First-principles data

Crystal  Symmetry  Case  Functional  Remark  Formation energy [eV]
tetragonal CdHgI4 (cadmium mercury iodide)  P-4m2, No. 115  neutral interstitial hydrogen atom, relative to the pure elements, supercell of 24 atoms  PET-MAD-S 1.6+D3(BJ) (machine-learned potential)  -  1.22
hexagonal ZnSnN2 (zinc tin nitride)  P-6m2, No. 187  neutral nitrogen vacancy defect (next to 2 Sn and 3 Zn), relative to the pure elements, supercell of 32 atoms  MACE-MPA-0 (machine-learned potential)  -  1.06
AlBN2  Pmc21  neutral N vacancy (next to 2 Al and 2 B), 64-atom cell, from the pure elements  r2SCAN+D3(BJ)  -  5.00
tetragonal SnGeSi14  P-42m, No. 111  neutral germanium self-interstitial, relative to the pure elements, supercell of 32 atoms  r2SCAN  doubtful: it includes the strain energy of another functional's geometry  4.04
cubic Be4TeSe3  P-43m, No. 215  neutral selenium vacancy defect, relative to the pure elements, supercell of 32 atoms  PET-OMat-S (machine-learned potential)  -  4.86
trigonal HfZrCrN3 (hafnium zirconium chromium nitride)  P3m1, No. 156  neutral chromium antisite on the zirconium site, relative to the pure elements, supercell of 36 atoms  PBE  -  2.94
rock-salt SnTe  Fm-3m  neutral Te vacancy, 32-atom cell, Te-rich  PBEsol  doubtful  2.07
tetragonal YTaO4 (yttrium tantalum oxide)  I-4m2, No. 119  neutral oxygen vacancy defect (next to 1 Ta and 2 Y), relative to the pure elements, supercell of 30 atoms  optB88-vdW  doubtful: it includes the strain energy of another functional's geometry  6.89
trigonal GaAl3N4 (gallium aluminum nitride)  P3m1, No. 156  neutral gallium antisite on the aluminum site (site 1 of 3), relative to the pure elements, supercell of 32 atoms  SevenNet-0 (machine-learned potential)  -  1.86
NiTi martensite  -  neutral interstitial boron atom, -1.5% biaxial (010) strain, 24-atom supercell, Ti-rich conditions  PET-OMat-S (machine-learned potential)  -  -0.10
InSb3S6  Cm  neutral S vacancy (site 1 of 6), 30-atom cell, from the pure elements  PET-MAD-S 1.6+D3(BJ) (machine-learned potential)  -  1.55
rhombohedral GaAl4As4Sb  R3m, No. 160  neutral gallium antisite on the arsenic site (site 3 of 4), relative to the pure elements, supercell of 40 atoms  PBE  doubtful: it includes the strain energy of another functional's geometry  2.09
rhombohedral Ge3Si3N8  R3, No. 146  neutral germanium vacancy defect, relative to the pure elements, supercell of 28 atoms  vdW-DF-cx  doubtful: it includes the strain energy of another functional's geometry  8.40
orthorhombic WMo7N8 (tungsten molybdenum nitride)  Pmm2, No. 25  neutral molybdenum vacancy defect (site 1 of 5), relative to the pure elements, supercell of 32 atoms  PBEsol  -  1.41
Al8P3As5  R3m  neutral Al vacancy (site 3 of 8), 48-atom cell, from the pure elements  PBE+D3(BJ)  doubtful: it includes the strain energy of another functional's geometry  5.09
TiHfCN  P4/mmm  neutral Ti vacancy, under -1% of biaxial strain in the (001) plane (on the ordered crystal's own axes), 32-atom cell, from the pure elements  PET-OMAD-S (machine-learned potential)  -  5.82